With PBEsol, we obtain for a neutral Si vacancy in LaAu6Si2 in P4/mmm (36-atom cell) an electronic DOS in a window of about ±0.4 eV centered on the Fermi energy of 0.354 states/eV per atom.
Calculations on a neutral interstitial Li atom in Sr3FeN3 in #176 (28 atoms per supercell, pure elements as reference) with WC (remark: doubtful: it includes the strain energy of another functional's geometry) yield an E_form of 1.3 eV.
Calculations on Al6P2As3Sb in #6 with r2SCAN yield a lattice parameter a of 5.683 Å, a lattice parameter b of 4.023 Å and a lattice parameter c of 12.09 Å.
With PET-OMat-S (machine-learned potential), we obtain for InNiO3 in R3c a shear modulus (VRH average) of 53.16 GPa, a VRH Young's modulus of 140.3 GPa, an elastic constant C11 of 227.4 GPa, an elastic constant C12 of 123.9 GPa, an elastic constant C13 of 81.51 GPa and an elastic constant C33 of 167.1 GPa.
With r2SCAN+rVV10, we obtain for the TaNi6Cu5 (001) surface in #10 (12.2 Å thick layer) an E_vac − EF of 4.9 eV.
With PBEsol, we obtain for an As-for-S substitution (site 1 of 2) in Cu2CdGeS3Te in #8 (1/12 substitution) an energy of substitution of 1.3 eV.
Calculations on the (100) surface of CsCNSe in Pnma (12.1 Å film) with BLYP yield a calculated minimum direct band gap of 3.733 eV.
With HSE06, we obtain for the KSnF3 (10-11) surface in #148 (16.0 Å thick layer) a VBM depth below vacuum of 5.7 eV.
With HSE06, we obtain for the Pt3Ag (11-20) surface in #166 (5.5 Å thick layer) (remark: doubtful: it includes the strain energy of another functional's geometry) a specific surface energy of 1.9 J m⁻².
Calculations on MgBeCdSe3 in #9 with SCAN (remark: doubtful: it includes the strain energy of another functional's geometry) yield a formation energy from the elements of -1.0 eV atom⁻¹.
With HSE06, we obtain for a neutral Pd vacancy (site 2 of 7) in Pt5Pd7 in #8 (simulation box of 36 atoms) an electronic DOS in a window of about ±0.4 eV centered on the Fermi energy of 1.148 states/eV per atom.
With HISS, we obtain for ordered CaAl3.5Ga0.5 in #21 an electronic DOS in a window of about ±0.4 eV centered on the Fermi energy of 0.239 states/eV per atom.
With r2SCAN, we obtain for the BaAuGa2 (001) surface in #63 (14.4 Å thick layer) a specific surface energy of 0.7 J m⁻².
Calculations on PtCu3 in P63/mmc with LDA yield a calculated Eg of 0.0 eV. Experimentally, PtCu3 (disordered fcc (A1), Fm-3m) has a band gap of 0 eV (metallic, no gap).
Calculations on Sr2Ca2La4In7Sn in #8 (short dopant–dopant distance) with optB88-vdW yield an electronic DOS in a window of about ±0.4 eV centered on the Fermi energy of 0.703 states/eV per atom.
Calculations on a neutral Al-on-Sc antisite in ScTiAl6 in P4/mmm (32-atom cell, from the pure elements) with optB86b-vdW (remark: doubtful: it includes the strain energy of another functional's geometry) yield an E_form of 2.5 eV.